Calculated properties

[r2SCAN+rVV10] Si27C18O45H54 model of organosilicate glass (SiCOH) with a methyl-to-silicon ratio of 2:3, one NO molecule, most stable site in a single supercell, center 3.09 Å from the nearest unperturbed host atom, shortest guest–host distance d(O–H) = 2.63 Å (remark: not checked against measurements; the glass is a bond-switching model; the search can miss sites where the gas takes an electron or reacts): gas insertion energy E_ins (w.r.t. the free gas, negative for binding) = -0.34 eV, ZPE correction to E_sol = 0.03 eV
[rev-vdW-DF2 on r2SCAN+rVV10 geometries] a-Al2SiO5, one Ar atom, most stable site in a single supercell, center 2.91 Å from the nearest unperturbed host atom, shortest guest–host distance d(Ar–O) = 3.00 Å (remark: not checked against measurements; a learned potential made the glass; bonds of the glass change): gas insertion energy E_ins (w.r.t. the free gas, negative for binding) = -0.15 eV
[PBE0-D3(BJ) on r2SCAN+rVV10 geometries] H-free amorphous silicon oxycarbide with 9 at.% C (Si42C10O64 model), one CO molecule, most stable site in a single supercell, center 3.19 Å from the nearest unperturbed host atom, shortest guest–host distance d(C–O) = 3.03 Å (remark: not checked against measurements; the glass is a bond-switching model; for the intact gas, which may also react with the glass): gas insertion energy E_ins (w.r.t. the free gas, negative for binding) = -0.36 eV
[PBEsol on r2SCAN geometries] NbB2 (space group P6/mmm), cobalt-on-boron substitution (Co_B) (remark: not checked against measurements): dissolution energy of Co with elemental bulk Co and B as reference states = 0.11 eV
[PBEsol on r2SCAN geometries] excess Cu atom in non-crystalline GeO2, q = +1, EF = Eg/2 above the VBM, average of the lowest-energy sites of all cells (remark: not checked against measurements; a learned potential made the glass): dissolution energy relative to bulk Cu = 0.45 eV, solution energy relative to a free Cu atom = -3.62 eV
[DD-PBE0 on r2SCAN geometries] excess Ga atom in non-crystalline Si4O5N2, q = +2, EF = Eg/2 above the VBM, average of the lowest-energy sites of all cells (remark: not checked against measurements; a learned potential made the glass; charge or spin leaves the guest in some cells): solution energy relative to a free Ga atom = -0.22 eV
[r²SCAN] an extra Ca atom in organosilicate glass (SiCOH) with one methyl group to three Si, charge 0, mean over cells' lowest sites (remark: not checked against measurements; the glass is a bond-switching model): dissolution energy relative to bulk Ca = -0.41 eV, solution energy relative to a free Ca atom = -2.51 eV
[r²SCAN] W (space group Im-3m), interstitial oxygen atom (O_i), lowest-energy site, O coordinated by 4 W, relative to gas-phase O2 (remark: this method missed its lab check on heats of solution): solution energy E_sol excluding zero-point energy = 0.88 eV, ZPE-corrected solution energy = 0.94 eV
[RPBE on r2SCAN geometries] Ti (space group P6_3/mmc), interstitial silver atom (Ag_i) (remark: not checked against measurements; it pushes an atom of Ti off its site): dissolution energy of Ag, referenced to bulk Ag = 2.87 eV
[DD-PBE0 on r2SCAN geometries] an extra Ca atom in fluorosilicate glass (SiOF) with 7% F, charge +1, Fermi level at mid-gap, mean over cells' lowest sites (remark: not checked against measurements; the glass is a bond-switching model; charge or spin leaves the guest in some cells): solution energy relative to a free Ca atom = -2.80 eV
[r2SCAN on r2SCAN+rVV10 geometries] low-k organosilicate glass (SiCOH) with a 1:3 CH3:Si ratio (Si30C10O55H30 supercell), one H2 molecule, most stable site in a single supercell, center 3.01 Å from the nearest unperturbed host atom, shortest guest–host distance d(H–O) = 2.67 Å (remark: not checked against measurements; the glass is a bond-switching model): gas insertion energy E_ins (w.r.t. the free gas, negative for binding) = -0.03 eV
[r2SCAN+rVV10 on r2SCAN geometries] interstitial Ru in borosilicate glass at 4 B : 15 Si, q = -1, EF = Eg/2 above the VBM, average of the lowest-energy sites of all cells (remark: not checked against measurements; the glass is a bond-switching model): dissolution energy relative to bulk Ru = 6.28 eV, solution energy relative to a free Ru atom = -0.39 eV
[r2SCAN on r2SCAN+rVV10 geometries] amorphous SiOCN with 11 at.% H (Si40O40N18C10H14 model), one H2O molecule, most stable site in a single supercell, center 2.18 Å from the nearest unperturbed host atom, shortest guest–host distance d(O–H) = 2.04 Å (remark: not checked against measurements; the glass is a bond-switching model; for the intact gas, which may also react with the glass): gas insertion energy E_ins (w.r.t. the free gas, negative for binding) = -0.52 eV
[rev-vdW-DF2 on r2SCAN+rVV10 geometries] amorphous HfO2, one H2 molecule, at one cell's lowest site, centred 2.18 Å from the nearest atom of the undisturbed glass, closest contact H to O 1.97 Å (remark: not checked against measurements; a learned potential made the glass; for the intact gas, which may also react with the glass): gas insertion energy E_ins (w.r.t. the free gas, negative for binding) = 0.21 eV
[r²SCAN] Ti5Si3 (space group P63/mcm), interstitial Al (remark: not checked against measurements; it pushes an atom of Si off its site): dissolution energy of Al, referenced to bulk Al = 0.96 eV
[PBEsol on r2SCAN geometries] TiC (space group Fm-3m), interstitial zinc atom (Zn_i) (remark: not checked against measurements; it pushes an atom of C off its site): dissolution energy of Zn, referenced to bulk Zn = 5.64 eV
[RPBE on r2SCAN geometries] excess Rh atom in non-crystalline Ta36Si14N50, inserted into the largest voids, then relaxed, average over sites (remark: not checked against measurements; a learned potential made the glass; the glass settled further at some sites): dissolution energy relative to bulk Rh = -0.03 eV
[PBEsol on r2SCAN geometries] an extra Al atom in amorphous SiO2 of low density, charge 0, mean over cells' lowest sites (remark: not checked against measurements; the glass is a bond-switching model): dissolution energy relative to bulk Al = 2.12 eV, solution energy relative to a free Al atom = -1.69 eV
[r2SCAN+rVV10] amorphous Si4O5N2, one He atom, at one cell's lowest site, centred 2.92 Å from the nearest atom of the undisturbed glass, closest contact He to O 2.93 Å (remark: not checked against measurements; a learned potential made the glass): gas insertion energy E_ins (w.r.t. the free gas, negative for binding) = -0.04 eV, ZPE correction to E_sol = 0.01 eV
[PBEsol on r2SCAN geometries] V2N (space group P-31m), interstitial cobalt atom (Co_i) (remark: not checked against measurements): dissolution energy of Co, referenced to bulk Co = 3.29 eV
[rev-vdW-DF2 on r2SCAN+rVV10 geometries] amorphous HfSiO4, one He atom, at one cell's lowest site, centred 3.04 Å from the nearest atom of the undisturbed glass, closest contact He to O 3.04 Å (remark: not checked against measurements; a learned potential made the glass): gas insertion energy E_ins (w.r.t. the free gas, negative for binding) = -0.06 eV
[PBEsol on r2SCAN geometries] TaN (space group P-6m2), nickel-on-nitrogen substitution (Ni_N), Δμi ≤ 0 and vacancy E_f ≥ 0 as the only bounds on the rich limits, no limits from other compounds (remark: not checked against measurements; may not be converged with the cell's size): solution energy of Ni under Ta-rich conditions, relative to bulk Ni = 5.17 eV, solution energy of Ni under N-rich conditions, relative to bulk Ni = 7.83 eV
[r2SCAN+rVV10 on rescaled r2SCAN geometries] Ru (space group P6_3/mmc), interstitial bromine atom (Br_i), lowest-energy site, Br coordinated by 4 Ru, relative to gas-phase Br2 (remark: not checked against measurements; the small cell strains the interstitial, raising its energy): solution energy E_sol excluding zero-point energy = 9.48 eV, solution energy with zero-point vibrational energy (ZPVE) evaluated at the r2SCAN level = 9.54 eV
[PBEsol on rescaled r2SCAN geometries] Rh (space group Fm-3m), interstitial bromine atom (Br_i), ground-state site, Br–Rh coordination number 6, bromine uptake from HBr with H2 evolution (remark: not checked against measurements; the small cell strains the interstitial, raising its energy): solution energy E_sol excluding zero-point energy = 7.66 eV, solution energy with zero-point vibrational energy (ZPVE) evaluated at the r2SCAN level = 7.69 eV
[PBEsol on rescaled r2SCAN geometries] TiSi2 (space group Fddd), O bound to the Si vacancy, O with 1 Si and 2 Ti neighbors, incl. Si vacancy formation, μ_O from H2O with H2 as product, μ_Si from pure Si (remark: not checked against measurements): solution energy E_sol excluding zero-point energy = 2.49 eV, solution energy with zero-point vibrational energy (ZPVE) evaluated at the r2SCAN level = 2.27 eV
[PBEsol on r2SCAN geometries] an extra Zn atom in amorphous TaN, relaxed from the largest voids, mean over sites (remark: not checked against measurements; a learned potential made the glass; the glass settled further at some sites): dissolution energy relative to bulk Zn = 1.00 eV
[r2SCAN+rVV10 on r2SCAN geometries] excess Sb atom in non-crystalline Al2O3, q = +4, EF = Eg/2 above the VBM, average of the lowest-energy sites of all cells (remark: not checked against measurements; a learned potential made the glass; charge or spin leaves the guest in some cells; an electronic state is unsure): dissolution energy relative to bulk Sb = 5.99 eV, solution energy relative to a free Sb atom = 3.20 eV
[DD-PBE0 on r2SCAN geometries] an extra K atom in amorphous ZrO2, charge +1, Fermi level at mid-gap, mean over cells' lowest sites (remark: not checked against measurements; a learned potential made the glass): solution energy relative to a free K atom = -2.17 eV
[r2SCAN on r2SCAN+rVV10 geometries] bridged organosilica glass (SiCOH) with 25% CH2 and 75% O bridges (simulated as Si32C16O48H32), one CH4 molecule, site of lowest insertion energy in one supercell, nearest atom of the unperturbed glass 2.69 Å from its center, tightest contact H–H 2.36 Å (remark: not checked against measurements; the glass is a bond-switching model): gas insertion energy E_ins (w.r.t. the free gas, negative for binding) = -0.11 eV
[r2SCAN+rVV10 on r2SCAN geometries] calcium interstitial in amorphous SiBCN with 8% hydrogen, charge state 0, ground-state site in each structural model, averaged over models (remark: not checked against measurements; the glass is a bond-switching model; the guest binds to a flaw of the glass in some cells; the glass settled further in some cells): dissolution energy relative to bulk Ca = -3.65 eV, solution energy relative to a free Ca atom = -5.89 eV
[r²SCAN] NiAl (space group Pm-3m), indium-on-aluminum substitution (In_Al), Δμi ≤ 0 and vacancy E_f ≥ 0 as the only bounds on the rich limits, no limits from other compounds (remark: not checked against measurements): solution energy of In under Ni-rich conditions, relative to bulk In = 0.26 eV, solution energy of In under Al-rich conditions, relative to bulk In = 1.32 eV
[PBEsol on rescaled r2SCAN geometries] Mo3Al (space group Pm-3n), O trapped at a vacancy of Al, O next to 4 Mo, including the vacancy's formation, O taken from O2 gas, removed Al referred to the pure element (remark: not checked against measurements): solution energy E_sol excluding zero-point energy = 1.91 eV, solution energy with zero-point vibrational energy (ZPVE) evaluated at the r2SCAN level = 1.94 eV